First-principles data

| crystal | space group | theory | result |
|---|---|---|---|
| C₁₂H₁₂N₄O₈P₂Zn₂ | No. 14 | r2SCAN+rVV10 | splitting of the top two valence bands 0.00 eV |
| Ca₅Rh₃ | No. 193 | r2SCAN | mean Ca Bader volume 15.3 Å^3; mean Rh Bader volume 38.3 Å^3 |
| InGa₂CrS₆ | No. 15 | r2SCAN | n(Cr 3d) per atom summed over filled states 4.6; occupied Cr 3d band center relative to the valence band maximum -2.21 eV; n(S 3p) per atom summed over filled states 4.7; occupied S 3p band center relative to the valence band maximum -2.66 eV |
| SrThN2 | R-3m | r2SCAN shifted to the HSE06 gap with spin–orbit coupling | refractive index n (λ → ∞) 2.51; optical dielectric constant 6.32; n at 589 nm 2.82; Δn (long-wavelength limit) 0.153; optical anisotropy Δn (589 nm) 0.181; direct absorption edge (α = 1 μm⁻¹) 1.69 eV |
| Nb₂V₃Pt | No. 194 | r2SCAN | plasma frequency 3.15 eV; RMS Fermi velocity 2.43 ×10⁵ m/s; resistivity–mean free path product (ρλ) 13.6 ×10⁻¹⁶ Ω m²; minimum plasma frequency 2.82 eV; largest principal plasma frequency 3.71 eV; resistivity × MFP along the best axis 10.2 ×10⁻¹⁶ Ω m² |
| ZrTiGa₂ | No. 47 | r2SCAN | N_4d(EF) of Zr in states/(eV·Zr atom) 0.73; N_3d(EF) of Ti in states/(eV·Ti atom) 1.09; N_4s(EF) of Ga in states/(eV·Ga atom) 0.029; N_4p(EF) of Ga in states/(eV·Ga atom) 0.17 |
| CaPd₄ZnSb₂ | No. 166 | r2SCAN | Pd–Zn nearest-neighbor distance 2.48 Å; Pd–Sb nearest-neighbor distance 2.61 Å; Ca–Pd nearest-neighbor distance 3.22 Å |
| Ca₂IrCu₃ | No. 166 | r2SCAN | DOS at EF 0.33 per eV per atom |
| C₁₀H₇Br₅O | No. 2 | r2SCAN+rVV10 shifted to the HSE06 gap | direct absorption edge (α = 1 μm⁻¹) 4.27 eV; calculated absorption onset relative to the band gap 0.10 eV; direct absorption edge (α = 10 μm⁻¹) 4.33 eV; direct-transition absorption coefficient α(589 nm) 0.00 per μm; ideal solar conversion efficiency of a 0.5 micron thick PV cell without phonon-assisted absorption 0.0 % |
| Ti₂Pt₉Al | No. 123 | r2SCAN | Bader partial charge averaged over Ti sites 1.70 e; Bader partial charge averaged over Pt sites -0.61 e; Bader partial charge averaged over Al sites 2.10 e |
| AgTaO3 | Pnma | r2SCAN with spin–orbit coupling | valence-band spin splitting Δv 0.00 meV; spin-splitting parameter α of the valence band 0.00 eV Å; spin-splitting energy ΔE (CB) 0.00 meV; linear spin-splitting coefficient of the conduction band 0.00 eV Å |
| PrAu₂In | No. 225 | r2SCAN | CIE L* 85; CIELAB a* 0.00; b* (CIELAB color) 23; C* 23 |
| Cs₂In₂(Te₄O₁₀)(TeO₃)₂ | No. 2 | r2SCAN | electron effective mass at 2° from the a axis 1.5 m0; electron effective mass at 4° from the normal to the ac plane 9.3 m0; electron effective mass at 4° from the c axis 24 m0 |
| BiPdSe | No. 156 | r2SCAN | mean Bi Bader volume 25.6 Å^3; mean Pd Bader volume 19.0 Å^3; mean Se Bader volume 24.6 Å^3 |
| CaAg₂Au₂ | No. 139 | r2SCAN | DOS at EF with SOC 0.35 per eV per atom |
| Au2Ga | P21/m | r2SCAN | intensity reflection coefficient at 450 nm 64 %; intensity reflection coefficient at 550 nm 66 %; intensity reflection coefficient at 633 nm 67 %; intensity reflection coefficient at 650 nm 67 % |